Simulation summary

At the a collision-limit estimate on ωB97M(2)//PBE0-D3(BJ) level, the gas-phase reaction HfF4(AsH3) → HfF4 + AsH3 (remark: not checked against measurements) shows an upper bound on log10(k∞/s⁻¹) at 200 °C of 12.7.
At the a collision-limit estimate on r2SCAN-D4//PBE0-D3(BJ) level, the gas-phase reaction CoMe(CO)4 → Co(CO)4 + Me (remark: not checked against measurements) shows an upper bound on log10(k∞/s⁻¹) at 200 °C of 0.8, an upper bound on log10(k∞/s⁻¹) at 300 °C of 3.9 and an upper bound on log10(k∞/s⁻¹) at 400 °C of 6.2.
According to a collision-limit estimate on CCSD(T)//PBE0-D3(BJ), the gas-phase reaction ZrCl2(NMe2)2 → ZrCl2(NMe2) + NMe2 (remark: not checked against measurements) has an upper bound on log10(k∞/s⁻¹) at 200 °C of -22.4, an upper bound on log10(k∞/s⁻¹) at 300 °C of -15.1 and an upper bound on log10(k∞/s⁻¹) at 400 °C of -10.0.
At the a collision-limit estimate on ωB97M(2)//PBE0-D3(BJ) level, the gas-phase reaction MgCp2(OH2) → MgCp2 + H2O (remark: not checked against measurements; at the collision or kT/h limit) shows an upper bound on log10(k∞/s⁻¹) at 200 °C of 13.0.
According to a collision-limit estimate on r2SCAN-D4//PBE0-D3(BJ), the gas-phase reaction TaF5(OMe2) → TaF5 + Me2O (remark: not checked against measurements) has an upper bound on log10(k∞/s⁻¹) at 200 °C of 6.6, an upper bound on log10(k∞/s⁻¹) at 300 °C of 8.5 and an upper bound on log10(k∞/s⁻¹) at 400 °C of 9.8.
According to a collision-limit estimate on ωB97M-V//PBE0-D3(BJ), the gas-phase reaction Fe(nacnac)2 → Fe(nacnac) + nacnac (nacnac: N,N'-dimethyl-2,4-pentanediiminato) (remark: not checked against measurements; a ground state's spin is unsure) has an upper bound on log10(k∞/s⁻¹) at 200 °C of -26.3, an upper bound on log10(k∞/s⁻¹) at 300 °C of -18.0 and an upper bound on log10(k∞/s⁻¹) at 400 °C of -12.2.
According to a collision-limit estimate on ωB97M-V//PBE0-D3(BJ), the gas-phase reaction AlCl(OH)2 → AlCl(OH) + OH (remark: not checked against measurements) has an upper bound on log10(k∞/s⁻¹) at 200 °C of -41.2, an upper bound on log10(k∞/s⁻¹) at 300 °C of -30.9 and an upper bound on log10(k∞/s⁻¹) at 400 °C of -23.6.
According to a collision-limit estimate on CCSD(T)//PBE0-D3(BJ), the gas-phase reaction MoCl3 → MoCl2 + Cl (remark: not checked against measurements) has an upper bound on log10(k∞/s⁻¹) at 200 °C of -24.8, an upper bound on log10(k∞/s⁻¹) at 300 °C of -17.5 and an upper bound on log10(k∞/s⁻¹) at 400 °C of -12.4.
According to a collision-limit estimate on ωB97M-V//PBE0-D3(BJ), the gas-phase reaction SnF4(PH3) → SnF4 + PH3 (remark: not checked against measurements) has an upper bound on log10(k∞/s⁻¹) at 200 °C of 11.0, an upper bound on log10(k∞/s⁻¹) at 300 °C of 12.0 and an upper bound on log10(k∞/s⁻¹) at 400 °C of 12.7.
At the a collision-limit estimate on ωB97M(2)//PBE0-D3(BJ) level, the gas-phase reaction SnF4(NMe3) → SnF4 + NMe3 (remark: not checked against measurements) shows an upper bound on log10(k∞/s⁻¹) at 200 °C of 2.9, an upper bound on log10(k∞/s⁻¹) at 300 °C of 5.6 and an upper bound on log10(k∞/s⁻¹) at 400 °C of 7.5.
At the a collision-limit estimate on PBE0-D3(BJ) level, the gas-phase reaction BiMe2(SiH3) → BiMe2 + SiH3 (remark: not checked against measurements) shows an upper bound on log10(k∞/s⁻¹) at 200 °C of -6.2, an upper bound on log10(k∞/s⁻¹) at 300 °C of -2.0 and an upper bound on log10(k∞/s⁻¹) at 400 °C of 0.9.
According to a collision-limit estimate on CCSD(T)//PBE0-D3(BJ), the gas-phase reaction IrCp(CO)(PH3) → IrCp(PH3) + CO (remark: not checked against measurements; a species has a lower, rearranged form) has an upper bound on log10(k∞/s⁻¹) at 200 °C of -13.6, an upper bound on log10(k∞/s⁻¹) at 300 °C of -8.0 and an upper bound on log10(k∞/s⁻¹) at 400 °C of -4.1.